Relaxed structures from a DFT study of these cases:
- solid Dy(C10H10F7O2)3(phen) (C10H10F7O2 has SMILES CC(C)(C)C(=O)C=C([O-])C(F)(F)C(F)(F)C(F)(F)F); molecular crystal
- gaseous Dy(C10H10F7O2)3(phen) (C10H10F7O2 has SMILES CC(C)(C)C(=O)C=C([O-])C(F)(F)C(F)(F)C(F)(F)F)

They can include metastable forms, forms that only their symmetry keeps from distorting, and reference structures, such as a clean host or a free molecule. Many lattices were held, and may come from another functional.

The crystal (DyC42H38N2O6F21), relaxed in rev-vdW-DF2 with the lattice free:
{"group": "P2_1/c", "cell": {"a": 13.937, "b": 19.845, "c": 17.274, "beta": 102.46}, "sites": [["C", "4e", 0.0065, 0.1384, 0.9295], ["C", "4e", 0.0126, 0.1201, 0.8535], ["C", "4e", 0.0229, 0.6347, 0.16], ["C", "4e", 0.0397, 0.5632, 0.6817], ["C", "4e", 0.0423, 0.1386, 0.2793], ["C", "4e", 0.047, 0.1473, 0.4213], ["C", "4e", 0.0505, 0.5988, 0.5293], ["C", "4e", 0.0569, 0.2013, 0.2435], ["C", "4e", 0.061, 0.6145, 0.4507], ["C", "4e", 0.0666, 0.5638, 0.1603], ["C", "4e", 0.0989, 0.5416, 0.5691], ["C", "4e", 0.1052, 0.6877, 0.1739], ["C", "4e", 0.1173, 0.5753, 0.4131], ["C", "4e", 0.1258, 0.2093, 0.1967], ["C", "4e", 0.1325, 0.2211, 0.6589], ["C", "4e", 0.1558, 0.001, 0.0283], ["C", "4e", 0.1655, 0.5163, 0.4505], ["C", "4e", 0.1957, 0.582, 0.9284], ["C", "4e", 0.2049, 0.7144, 0.9432], ["C", "4e", 0.2185, 0.6511, 0.8931], ["C", "4e", 0.2213, 0.104, 0.6832], ["C", "4e", 0.2226, 0.0267, 0.9134], ["C", "4e", 0.2273, 0.1816, 0.6978], ["C", "4e", 0.2377, 0.5215, 0.8906], ["C", "4e", 0.2473, 0.0982, 0.0283], ["C", "4e", 0.2623, 0.0847, 0.9518], ["C", "4e", 0.2949, 0.0255, 0.4401], ["C", "4e", 0.3105, 0.6741, 0.6659], ["C", "4e", 0.3234, 0.1991, 0.4694], ["C", "4e", 0.3283, 0.0859, 0.4102], ["C", "4e", 0.37, 0.6024, 0.2179], ["C", "4e", 0.375, 0.5564, 0.6593], ["C", "4e", 0.39, 0.6394, 0.5541], ["C", "4e", 0.3903, 0.1375, 0.4661], ["C", "4e", 0.3911, 0.6309, 0.6429], ["C", "4e", 0.425, 0.6474, 0.2872], ["C", "4e", 0.4301, 0.1105, 0.5501], ["C", "4e", 0.4358, 0.0601, 0.1594], ["C", "4e", 0.4413, 0.5075, 0.6404], ["C", "4e", 0.4774, 0.1591, 0.4303], ["C", "4e", 0.4848, 0.6077, 0.3592], ["C", "4e", 0.4924, 0.6526, 0.6918], ["Dy", "4e", 0.2244, 0.0561, 0.2185], ["F", "4e", 0.0535, 0.1805, 0.6638], ["F", "4e", 0.0947, 0.5755, 0.9154], ["F", "4e", 0.1152, 0.7143, 0.962], ["F", "4e", 0.1319, 0.229, 0.5795], ["F", "4e", 0.1596, 0.6601, 0.8197], ["F", "4e", 0.1603, 0.0749, 0.7248], ["F", "4e", 0.1888, 0.0898, 0.6053], ["F", "4e", 0.2122, 0.7293, 0.4005], ["F", "4e", 0.23, 0.5851, 0.0095], ["F", "4e", 0.2447, 0.1905, 0.7787], ["F", "4e", 0.2743, 0.717, 0.011], ["F", "4e", 0.2987, 0.5661, 0.2413], ["F", "4e", 0.3056, 0.2059, 0.6712], ["F", "4e", 0.3115, 0.0762, 0.7079], ["F", "4e", 0.3148, 0.6509, 0.8862], ["F", "4e", 0.3274, 0.6417, 0.1562], ["F", "4e", 0.3551, 0.6854, 0.3123], ["F", "4e", 0.417, 0.5743, 0.3927], ["F", "4e", 0.4316, 0.5589, 0.1928], ["F", "4e", 0.4711, 0.1558, 0.0864], ["F", "4e", 0.4851, 0.6901, 0.2582], ["H", "4e", 0.0055, 0.1436, 0.4687], ["H", "4e", 0.0085, 0.5255, 0.1466], ["H", "4e", 0.0125, 0.2445, 0.252], ["H", "4e", 0.0233, 0.6589, 0.4213], ["H", "4e", 0.0384, 0.5485, 0.7425], ["H", "4e", 0.0451, 0.1827, 0.9585], ["H", "4e", 0.0568, 0.1489, 0.8202], ["H", "4e", 0.0768, 0.7396, 0.1667], ["H", "4e", 0.0805, 0.1978, 0.4239], ["H", "4e", 0.1064, 0.1096, 0.4327], ["H", "4e", 0.1122, 0.5606, 0.1157], ["H", "4e", 0.1133, 0.5518, 0.2186], ["H", "4e", 0.1256, 0.5879, 0.3532], ["H", "4e", 0.151, 0.6805, 0.13], ["H", "4e", 0.1531, 0.6833, 0.2334], ["H", "4e", 0.2337, 0.014, 0.8544], ["H", "4e", 0.2372, 0.6601, 0.6311], ["H", "4e", 0.2605, 0.1858, 0.4954], ["H", "4e", 0.2779, 0.1434, 0.0607], ["H", "4e", 0.2954, 0.2194, 0.4094], ["H", "4e", 0.3051, 0.1199, 0.9243], ["H", "4e", 0.3094, 0.668, 0.729], ["H", "4e", 0.3128, 0.0156, 0.5034], ["H", "4e", 0.3185, 0.6245, 0.5168], ["H", "4e", 0.3235, 0.7275, 0.6544], ["H", "4e", 0.3661, 0.2387, 0.5066], ["H", "4e", 0.3712, 0.0968, 0.5804], ["H", "4e", 0.4032, 0.6925, 0.5415], ["H", "4e", 0.4474, 0.6091, 0.536], ["H", "4e", 0.4478, 0.1231, 0.8241], ["H", "4e", 0.4518, 0.1768, 0.3691], ["H", "4e", 0.4713, 0.6169, 0.0695], ["H", "4e", 0.4749, 0.1498, 0.5859], ["H", "4e", 0.4776, 0.066, 0.5497], ["H", "4e", 0.4822, 0.7001, 0.0336], ["H", "4e", 0.4949, 0.2061, 0.8196], ["H", "4e", 0.4967, 0.6463, 0.7558], ["H", "4e", 0.4987, 0.0239, 0.8862], ["N", "4e", 0.0941, 0.525, 0.6446], ["N", "4e", 0.1979, 0.0569, 0.0664], ["O", "4e", 0.0856, 0.0852, 0.2653], ["O", "4e", 0.1869, 0.1668, 0.1801], ["O", "4e", 0.2118, 0.5218, 0.8155], ["O", "4e", 0.3036, 0.5406, 0.6904], ["O", "4e", 0.3065, 0.1012, 0.3369], ["O", "4e", 0.3728, 0.0901, 0.191]]}

A free molecule (42 C, 1 Dy, 21 F, 38 H, 2 N and 6 O atoms), relaxed in rev-vdW-DF2:
110
pbc="F F F"
H -4.82 5.208 0.412
H -2.714 6.51 0.511
H -5.986 3.003 0.051
H -0.205 6.582 0.326
H -5.795 0.546 -0.449
H 1.94 5.335 -0.078
H 4.24 -1.6 0.508
H 0.426 -1.146 -4.815
H -3.081 -0.358 3.678
H -3.514 -0.458 -0.738
H 1.847 2.863 -0.482
H 3.184 -3.176 -2.489
H 1.418 -3.392 -2.319
H 2.509 -4.807 -2.232
H 1.593 -5.495 0.001
H 0.437 -4.129 -0.059
H 1.506 -4.335 1.354
H 4.036 -5.101 -0.208
H 4.048 -3.9 1.103
H 4.714 -3.487 -0.504
H 3.37 1.639 -2.419
H 2.349 2.718 -3.397
H 3.923 2.165 -4.034
H 2.866 1.358 -6.093
H 1.22 1.794 -5.564
H 1.581 0.131 -6.092
H 2.937 -1.432 -4.565
H 3.679 -0.786 -3.075
H 4.276 -0.256 -4.672
H -0.538 3.711 4.567
H -0.658 3.518 2.795
H 0.514 2.548 3.707
H -2.072 0.437 5.529
H -1.319 1.937 6.122
H -0.323 0.699 5.31
H -3.757 1.813 4.138
H -3.162 3.05 3
H -3.015 3.31 4.758
F 4.694 3.027 4.304
F 5.819 3.052 2.417
F 5.889 1.284 3.726
F -2.074 -5.032 -4.731
F -4.016 -4.014 -4.547
F -3.354 -5.426 -2.998
F -0.49 -3.097 3.044
F -2.052 -3.66 4.486
F -1.025 -5.209 3.314
F 4.333 1.983 0.209
F 5.313 0.305 1.277
F -3.101 -1.323 -4.076
F -1.485 -2.425 -5.122
F -4.106 -2.521 0.921
F -4.125 -2.321 3.128
F 2.979 2.74 2.337
F 3.259 0.79 3.368
F -3.12 -2.991 -2.036
F -1.11 -3.808 -2.525
F -1.995 -4.161 0.975
F -3.551 -4.785 2.423
O 1.857 0.723 0.639
O -1.31 -0.771 -1.999
O -1.615 -1.309 0.84
O 1.025 -1.72 -0.328
O 1.014 0.711 -2.12
O -0.657 1.053 1.898
C -3.855 4.718 0.261
C -2.695 5.435 0.315
C -5.011 2.528 -0.091
C -0.203 5.506 0.132
C -4.91 1.179 -0.363
C 0.977 4.824 -0.09
C 3.23 -1.23 0.363
C 0.25 -0.744 -3.821
C -2.385 -0.246 2.85
C -3.839 3.31 -0.001
C -1.427 4.802 0.107
C -3.634 0.607 -0.525
C 0.933 3.437 -0.323
C -2.597 2.647 -0.188
C -1.372 3.405 -0.14
C 2.964 0.096 0.687
C -0.915 -1.116 -3.159
C -2.344 -1.243 1.882
C 2.218 -2.106 -0.12
C 1.157 0.209 -3.278
C -1.502 0.87 2.824
N -2.511 1.314 -0.427
N -0.202 2.745 -0.341
C 2.398 -3.743 -1.966
C 1.443 -4.435 0.258
C 3.911 -4.03 0.019
C 3.043 1.864 -3.444
C 1.98 0.998 -5.545
C 3.374 -0.534 -4.103
C -0.495 2.982 3.743
C -1.307 1.195 5.308
C -2.96 2.55 3.962
C 5.095 2.269 3.254
C -2.939 -4.467 -3.86
C -1.518 -3.949 3.275
C 4.126 0.993 1.155
C -1.93 -2.024 -3.879
C -3.293 -2.448 2.036
C 3.842 1.697 2.521
C -2.273 -3.307 -3.056
C -2.593 -3.839 2.156
C 2.519 -3.578 -0.436
C 2.379 0.647 -4.1
C -1.561 1.901 3.961
Dy -0.222 0.199 -0.223

A free molecule (42 C, 1 Dy, 21 F, 38 H, 2 N and 6 O atoms), relaxed in rev-vdW-DF2:
110
pbc="F F F"
H 3.375 3.525 5.173
H 3.97 1.187 5.734
H 2.317 5.166 3.58
H 3.947 -1.255 5.131
H 1.112 5.555 1.408
H 3.263 -3.043 3.502
H -1.782 -3.789 -1.77
H 3.371 0.149 -3.788
H -2.969 2.718 2.521
H 0.536 3.582 -0.03
H 2.006 -2.383 1.435
H -3.227 -3.402 -3.455
H -1.605 -3.872 -4.042
H -2.731 -3.011 -5.115
H -1.023 -1.233 -5.598
H 0.144 -2.073 -4.543
H -0.235 -0.352 -4.257
H -3.314 -0.596 -4.747
H -2.565 0.319 -3.404
H -3.786 -0.936 -3.059
H 1.627 -3.383 -3.072
H 2.02 -3.533 -1.342
H 2.981 -4.424 -2.558
H 5.286 -1.634 -1.492
H 5.116 -3.405 -1.632
H 4.16 -2.508 -0.415
H 4.799 -1.488 -3.988
H 3.248 -2.089 -4.642
H 4.499 -3.234 -4.102
H -1.061 -0.352 5.787
H 0.189 0 4.563
H -1.094 -1.17 4.198
H -3.914 1.379 4.092
H -3.409 0.42 5.505
H -3.528 -0.35 3.9
H -2.021 3.069 4.572
H -0.338 2.496 4.703
H -1.518 2.102 5.981
F -3.539 -3.484 3.322
F -3.842 -4.162 1.253
F -2.975 -2.181 1.651
F -0.088 4.131 -2.798
F -0.654 2.09 -3.412
F -0.882 3.761 -4.811
F -4.049 0.537 -0.485
F -5.515 1.893 0.436
F -5.716 1.318 -1.676
F 0.404 -4.649 0.976
F -1.509 -5.225 0.012
F 2.657 3.679 -2.532
F 3.585 2.455 -4.128
F -2.201 4.336 -0.678
F -3.761 4.079 0.874
F -1.72 -5.36 2.619
F -0.827 -3.363 2.946
F 1.233 2.012 -5.321
F 1.72 4.159 -5.011
F -3.274 2.492 -2.247
F -4.843 3.851 -1.48
O -0.222 -1.974 0.545
O 1.374 1.574 -1.539
O -1.302 1.77 -0.205
O -0.801 -0.614 -1.785
O 2.032 -1.052 -0.994
O -0.718 0.317 2.086
C 3.105 2.706 4.502
C 3.435 1.418 4.81
C 2.054 4.334 2.921
C 3.41 -1.008 4.211
C 1.391 4.551 1.73
C 3.037 -1.993 3.319
C -1.33 -2.88 -1.385
C 2.761 0.152 -2.89
C -2.246 2.115 1.978
C 2.405 3.017 3.292
C 3.09 0.339 3.934
C 1.061 3.449 0.919
C 2.338 -1.63 2.152
C 2.036 1.97 2.407
C 2.386 0.609 2.731
C -0.803 -2.906 -0.099
C 2.154 1.35 -2.519
C -2.097 2.337 0.615
C -1.284 -1.715 -2.197
C 2.681 -1.015 -2.087
C -1.532 1.094 2.667
N 1.362 2.196 1.251
N 2.02 -0.371 1.865
C -2.375 -3.084 -4.075
C -0.659 -1.317 -4.562
C -2.94 -0.665 -3.712
C 2.454 -3.48 -2.35
C 4.569 -2.469 -1.435
C 4.026 -2.264 -3.881
C -0.879 -0.222 4.709
C -3.243 0.574 4.426
C -1.39 2.227 4.894
C -3.018 -3.466 2.071
C -0.104 3.25 -3.822
C -4.829 1.622 -0.701
C -0.885 -4.216 0.704
C 2.444 2.607 -3.368
C -2.995 3.4 -0.047
C -1.595 -4.101 2.092
C 1.329 3.009 -4.381
C -3.974 2.85 -1.134
C -1.823 -1.724 -3.634
C 3.435 -2.298 -2.467
C -1.76 0.913 4.176
Dy 0.366 0.192 0.019
